LiCa5Zn5Sn (Imm2)
functional: HISS
density of states within about 0.4 eV of the Fermi level: 0.417 states/eV per atom

NaIrF6 (R-3m)
functional: r2SCAN
magnetic moment: 0.25 μB per atom